TaMn4Al3 in P4/mmm
functional: DFT (PBEsol)
magnetic moment per atom: 0.7 Bohr magnetons per atom